| Compound | System | Functional | Remark | Length of the Si–H bond [Å] | Distance from Si to its nearest bonded Cl neighbour [Å] | Longest Si–Cl bond length [Å] | d(Si–O_surf) [Å] | Height h above the top non-H atom of the adsorbate-free slab [Å] |
|---|---|---|---|---|---|---|---|---|
| non-crystalline Al2O3 carrying 7.2 OH per nm² of surface | Si atom (bonded to 2 H and 2 Cl, and to O of the surface) of intact adsorbed SiH2Cl2, coverage 0.90 per nm² | r2SCAN+rVV10 | one small patch, and a learned potential made the glass; the surface is metastable, as it has a lower form; a bond of the surface opens | 1.47 | 2.07 | 2.31 | 1.87 | 0.2 |